1. KZnP [P6₃/mmc], (112̄2) slab: r2SCAN surface energy 0.6 J/m²
2. ordered In₂Se₀.₅S₂.₅ [Pmmn], (100) slab: r2SCAN surface energy 0.3 J/m²
3. BaTcO₃ [Pm3̄m], (100) slab: r2SCAN surface energy 1.3 J/m²
4. CaZn3Pt4O12 [Im-3], (301) surface: r2SCAN (remark: may be polar) surface energy 1.5 J/m²
5. TiCu₂P [I4₁/amd], (114) slab: r2SCAN surface energy 1.4 J/m²
6. Y₂MgSe₄ [Fd3̄m], (310) slab: r2SCAN surface energy 0.7 J/m²
7. TaRu₃ [P6̄m2], (202̄1) slab: r2SCAN surface energy 2.7 J/m²
8. alpha-LiAlH4 [P21/c], (10-2) surface: r2SCAN surface energy 0.2 J/m²